DFT results

## CrMnSb2O8 (#65)
r²SCAN+U results
E_above_hull: 18 meV per atom
calculated density: 6.00 g/cm^3
formation energy with SOC: -1.888 eV atom⁻¹